{"formula": "Si", "case": "substitutional Au, lowest-energy configuration for each charge state", "xc": "r²SCAN", "remark": "the spin is unsure", "transition level above valence band (0/-1) [eV]": 0.46, "pressure coefficient of the transition level's height above the valence band (0/-1) [meV/GPa]": -2, "pressure coefficient of the transition level's depth below the conduction band (0/-1) [meV/GPa]": -16, "measured": "Si (Fd-3m): defect level above the valence band = 0.62 eV (for Au, acceptor)"}
{"formula": "interstitial O in a stack of orthorhombic Hf0.5Zr0.5O2 between TiN(111) electrodes", "case": "2.6 Å into the electrode, measured from interface 1, 6.3×10¹³/cm²", "xc": "LAK", "remark": "one site in one model; only metastable here", "Bader charge of the O atom [e]": -1.21}
{"formula": "an extra Zn atom in amorphous CaMgSi2O6", "case": "charge +1, Fermi level at mid-gap, mean over cells' lowest sites", "xc": "r2SCAN+rVV10 on r2SCAN geometries", "remark": "not checked against measurements; a learned potential made the glass", "solution energy (against bulk Zn) [eV]": 1.37, "solution energy (against a free Zn atom) [eV]": -0.32}
{"formula": "reaction CN* → C* + N* on Al/Ni-terminated NiAl(110) precovered with 10.7 O per nm²", "case": "simulation cell of 0.94 nm² in the surface plane", "xc": "r2SCAN+rVV10//rev-vdW-DF2", "remark": "the same calculation in rev-vdW-DF2 missed its lab check on clean surfaces' barriers; the surface itself rearranges", "activation barrier from the adsorbed reactant [eV]": 2.14, "reverse activation barrier from the separately adsorbed products [eV]": 2.11, "energy of the transition state less that on the clean surface, both relative to the gas [eV]": 0.29}
{"formula": "O-vacancy defect near the interface of an amorphous Al2O3 film on amorphous In3GaZn2O8", "case": "1.3 Å into the amorphous In3GaZn2O8 from interface 1, total charge +2, reaction: H in the O vacancy + H on a nearby anion → the vacancy + H2", "xc": "HISS", "remark": "one path at one site in one model; not checked against measurements", "forward barrier [eV]": 1.30, "reverse barrier [eV]": 0.53, "reaction energy (final less initial state) [eV]": 0.77}
{"formula": "reaction CF3CF2CH3(g) → CH3CF2(g) + CF3(g)", "case": "parent molecule: 1,1,1,2,2-pentafluoropropane", "xc": "r2SCAN-D4//ωB97X-D3(BJ)", "remark": "not checked against measurements", "bond dissociation energy at 0 K [eV]": 3.72}
{"formula": "CdPt2Sr2", "sg": "#71", "case": "r2SCAN-relaxed structure, a < b < c", "xc": "r2SCAN+SOC", "product ρλ of resistivity and mean free path (constant mean free path, along a) [×10⁻¹⁶ Ω m²]": 13.6, "product ρλ of resistivity and mean free path (constant mean free path, along b) [×10⁻¹⁶ Ω m²]": 14.9, "product ρλ of resistivity and mean free path (constant mean free path, along c) [×10⁻¹⁶ Ω m²]": 26.0, "product ρλ of resistivity and mean free path (constant mean free path, from the conductivity's mean over directions) [×10⁻¹⁶ Ω m²]": 16.8}
{"formula": "the gas-phase reaction BMe2(OEt) → BMe2(OH) + C2H4", "xc": "transition-state theory on ωB97M-V//PBE0-D3(BJ)", "remark": "not checked against measurements", "log10 of the high-pressure rate constant in s⁻¹ (200 °C)": -16.2, "log10 of the high-pressure rate constant in s⁻¹ (300 °C)": -11.0, "log10 of the high-pressure rate constant in s⁻¹ (400 °C)": -7.3}
{"formula": "pristine RuAl(110)", "case": "C atom (bonded to 3 H and C) of intact adsorbed acetic acid, surface coverage 1.00 nm⁻²", "xc": "RPBE ΔSCF on r2SCAN+rVV10 geometries", "remark": "not checked against measurements", "core-level C 1s binding-energy shift (relative to C bonded to 3 H and C in gaseous AcOH, after adding the adsorbate-free surface's work function) [eV]": -1.82}
{"formula": "hydroxylated bixbyite In2O3(111) surface with a bridging OH density of 3.4 nm⁻²", "case": "reaction OH* + aniline → NHPh* + H2O (surface group's replacement), 1.78 nm² slab cell", "xc": "rev-vdW-DF2//r2SCAN+rVV10", "remark": "not checked against measurements", "adsorption energy before reaction (negative if bound) [eV]": -1.30, "reaction energy (from the separated reactants to the separated products, at the best site found) [eV]": -0.08}
{"formula": "gaseous Rh(CO)", "case": "name: carbonylrhodium", "xc": "ωB97X-D3(BJ)", "Rh-C distance [Å]": 1.833}
{"formula": "amorphous Ga-Zn oxide (Ga:Zn = 1:2)", "case": "O atom (of a hydroxyl; neighbours Ga at 1.86 Å (which has 5 O), Zn at 2.17 Å (4 O), Zn at 2.28 Å (4 O); H at 0.993 Å; 0.99 Å from the defect) at interstitial H (charge -1; as a hydroxyl; nearest metals Ga at 2.4 Å, Zn at 2.5 Å, Zn at 2.5 Å, Zn at 2.6 Å and Zn at 3.0 Å)", "xc": "HSE06 ΔSCF on r2SCAN geometries", "remark": "a learned potential made the glass; it may ionize in a larger cell; metals trap two of the electrons, and in HSE06 such forms are almost never as stable as charge +1; without the cell's charged background, about 0.2 eV higher per unit of positive charge", "core-level O 1s binding-energy shift (relative to its element's mean in the defect-free film) [eV]": 0.28}